DFT results

[r2SCAN+rVV10] bare Cu(111), reaction [C4H4N]* + Hf(NMe2)4 → NMe2* + [C4H4N]Hf(NMe2)3* (Hf(NMe2)4 = tetrakis(dimethylamido)hafnium) at a full inhibitor layer of pyrrole (bound by pyrrole → C4H4N* + ½ H2; 4.0 per nm²), 1.48 nm² cell: shorter forming-or-breaking Hf-N distance at the TS = 2.28 Å, longer active Hf-N distance in the transition state = 2.93 Å, reacting N-Cu distance at the transition state = 1.96 Å
[r²SCAN] non-crystalline In–Ga–Zn oxide with [In]:[Ga]:[Zn] = 3:1:2, O atom (bonded to 1 In and 2 Ga; 2.75 Å from the defect) at an O vacancy holding one H (charge +1; as H on metal; the missing O was bonded to 4 In; nearest metals In at 2.1 Å, In at 2.3 Å, In at 2.3 Å, In at 2.5 Å and Ga at 3.5 Å) (remark: such values missed their lab check; a learned potential made the glass): ¹⁷O C_Q = 5.59 MHz, asymmetry parameter of the nuclear quadrupole interaction = 0.22
[r2SCAN with half a core hole] non-crystalline In–Ga–Zn oxide with [In]:[Ga]:[Zn] = 1:1:4, O atom (neighbours Ga at 1.83 Å (which has 4 O), Ga at 1.94 Å (5 O), Zn at 1.96 Å (4 O)), non-defective cell, melt-quench realization 2, spectrum broadened by 1 eV, photon energies calibrated using the experimental ZnO peak (remark: such values missed their lab check; a learned potential made the glass): photon energy at which the O K-edge absorption cross section first reaches 0.25 Mb = 532.38 eV, absorption-weighted mean photon energy ⟨E⟩ at the O K edge from 528 to 548 eV = 539.22 eV, O K-edge XAS peak position (1st of 2 peaks) = 534.4 eV, hν at the 2nd of 2 O K-edge absorption maxima = 537.8 eV
[r²SCAN] non-crystalline In–Ga–Zn oxide with [In]:[Ga]:[Zn] = 5:1:3, O atom (bonded to 3 In and 1 Ga; 3.14 Å from the defect) at an O vacancy (charge 0; the missing O was bonded to 3 In and 1 Zn; nearest metals In at 1.7 Å, In at 1.8 Å, In at 2.7 Å, Zn at 2.7 Å and In at 3.6 Å) (remark: such values missed their lab check; a learned potential made the glass): ¹⁷O C_Q = -1.69 MHz, asymmetry parameter of the nuclear quadrupole interaction = 0.34